Simulation summary

When orthorhombic RuIn₂ (Fddd, #70) is calculated with DFT-LDA, the N(E) within ~0.2 eV of E_F is 0.126 states/eV per atom.
When orthorhombic HfIrPd (Cmcm, #63) is calculated with SevenNet-0 (machine-learned potential) (remark: doubtful: it relaxed to a cell whose proportions differ from the given one's by over 8%), the Hill-averaged shear modulus G_H is 22.03 GPa, the VRH Young's modulus is 63.53 GPa, the Poisson's ratio (Voigt–Reuss–Hill average) is 0.442, the polycrystalline P-wave velocity is 3.678 km/s, the speed of sound (shear waves, polycrystal) is 1.186 km/s and the elastic Debye temperature θ_D is 156.8 K.
We ran rev-vdW-DF2 on tetragonal Li₂GeCl₄ (I4/mmm, #139) and found that its lowest optical-branch frequency at the BZ center (negative for an imaginary mode) is -185.1 cm^-1.
We ran HSE on Ni4Cu5 (I4/mmm) and found that its net magnetization is 0.3 μB per atom.
When orthorhombic Pd₁₀CdGaAs₂ (Pmmm, #47) ((100)-plane biaxial strain: -0.5%) is calculated with PET-OMAD-S (machine-learned potential), the atomic volume is 15 Å3/atom.
When trigonal Ba₃MnSb₂O₆ (P3̄m1, #164) (under 9 GPa) is calculated with HSE, the maximum local spin moment is 4.408 μ_B.
When KCdCO3H (P-6m2) is calculated with SCAN, the enthalpy of formation is -1.4 eV/atom.
We ran GGA-PBEsol on monoclinic Pt₅Cu₇ (Cm, #8) (with the lattice vectors of Pt₅Pd₇) and found that its avg. NN distance r_NN is 2.697 Å and its average Cu-site bond length (12 nearest neighbors) is 2.739 Å.